DFT results

MgVF6 (P4/mmm, no. 123) (P4/mmm configuration, 67% heteroatomic pairs) was studied in MVS, where its magnetic moment equals 0.13 μB/atom. CuPbF6 (P-3) was studied in DFT-r2SCAN (remark: doubtful), where its magnetic moment equals 0.14 μB/atom. MnRh2In (P4/mmm, no. 123) (+2% equibiaxial strain in (001), other strain components zero) was studied in DFT-HSE06, where its magnetic moment equals 1.23 μB/atom. Pt7Ni (Fm-3m, no. 225) (antiferromagnetic order between adjacent (111) planes) was studied in DFT-r2SCAN, where its magnetic moment equals 0.00 μB/atom.